DFT results

r2SCAN+rVV10 run on nickel manganite (Imma, No. 74) finished: calculated density = 5.35 g/cc, energy relative to competing phases = 12 meV per atom, cohesive energy E_c = 5.19 eV atom⁻¹
PBEsol, fully quasi-harmonic run on ZnCs₂SiS₄ (C2, No. 5) finished: mean linear thermal expansion coefficient at 300 K (full QHA, PBEsol) = 57.8 ppm/K
DFT-PBE run on Pt₉Gd (R3̄m, No. 166) finished: enthalpy of formation = -0.29 eV atom⁻¹
r2SCAN+rVV10 run on InYCl₄ (P2/c, No. 13) finished: enthalpy of formation = -2.10 eV atom⁻¹
DFT-r2SCAN run on Al₂Sr₃Si₄ (P6̄2m, No. 189) finished: mean atomic volume = 24.0 Å³/atom
DFT-PBE run on PtCa₄Sb₂ (P4/mmm, No. 123) finished: net magnetization = 0.00 Bohr magnetons per atom
DFT-r2SCAN run on BaNa₄O₃ (Imm2, No. 44) finished: mean atomic volume = 17.7 Å³/atom
DFT-r2SCAN run on ordered Na₀.₅Li₀.₅BeN (Aea2, No. 41) finished: enthalpy of formation = -0.85 eV atom⁻¹
DFT-PBE run on KTlO (C2/m) finished: calculated density = 5.79 g/cc, energy relative to competing phases = -86 meV per atom, cohesive energy E_c = 2.96 eV atom⁻¹
DFT-HSE06 run on Pa₂BaO₆ (Immm, No. 71) finished: calculated direct band gap = 4.24 eV, calculated electronic band gap E_g with SOC included = 4.08 eV
HSEsol run on ordered Cs₀.₅Li₀.₅MgBi (P4/nmm, No. 129) finished: mean atomic volume = 31.2 Å³/atom
DFT-PBE run on B1 niobium carbide finished: enthalpy of formation = -0.54 eV atom⁻¹ [measured: formation enthalpy -33.2 kcal/mol (298 K)]
DFT-r2SCAN run on GaZnSc₄ (P6̄m2, No. 187) finished: calculated density = 4.28 g/cc, energy relative to competing phases = 11 meV per atom, cohesive energy E_c = 3.80 eV atom⁻¹, DOS(E_F) = 0.86 per eV per atom
r2SCAN+rVV10 run on FeSeI (P2₁/c, No. 14) finished: mean atomic volume = 30.2 Å³/atom
r2SCAN+rVV10 run on Sn₂RhTlS₆ (P3̄1m, No. 162) finished: calculated density = 4.59 g/cc, energy relative to competing phases = -34 meV per atom, cohesive energy E_c = 3.95 eV atom⁻¹
r2SCAN+U run on Ni₃Li₂F₈ (R3̄m, No. 166) finished: calculated density = 3.92 g/cc, energy relative to competing phases = 49 meV per atom
r2SCAN+rVV10 run on Hg₅Te₂Br₁₂ (P1, No. 1) finished: mean atomic volume = 33.1 Å³/atom
r2SCAN+rVV10 run on Na2GdCl5 (Pnma) (remark: the magnetic order is undecided) finished: net magnetization = 0.88 Bohr magnetons per atom
DFT-r2SCAN run on ZnZr₅Ge₃ (P6₃/mcm, No. 193) finished: first-step H₂ uptake by mass = 0.20 %
DFT-r2SCAN run on CrHfN2 (R-3m) finished: enthalpy of formation = -1.33 eV atom⁻¹
r2SCAN+rVV10 run on terbium oxytelluride (I4/mmm, No. 139) finished: calculated density = 8.29 g/cc, energy relative to competing phases = -157 meV per atom
r2SCAN+U+rVV10 run on ordered K₀.₅Li₀.₅MnO₂ (Immm, No. 71) finished: mean atomic volume = 11.5 Å³/atom
DFT-r2SCAN run on NiFeSb₂ (Pmma, No. 51) finished: enthalpy of formation = -0.09 eV atom⁻¹
DFT-PBEsol run on Fe₄CrTi₃ (Im3̄m, No. 229) finished: net magnetization = 0.24 Bohr magnetons per atom